- TiSi2 (Fddd), Co migration by the interstitial mechanism, axes a < b < c: r2SCAN meta-GGA Bader charge of Co (in the lowest state) -2.12 e, magnetic moment of Co (in the lowest state) 0.0 μB, relaxation volume (in the lowest state) 15.9 Å³, shortest Co-Si distance (in the lowest state) 2.05 Å, shortest Co-Ti distance (in the lowest state) 2.52 Å